DFT results

Formula  Case  Functional  Ionization potential [eV]  measured
zinc blende mercury(II) selenide  (110) facet, 10.9 Å film  PBEsol  5.24  HgSe (F-43m): ionisation energy = 5.8 eV (photoelectric threshold)
scheelite-type hafnium germanate  (001) facet, 7.8 Å film  PBEsol  7.58  -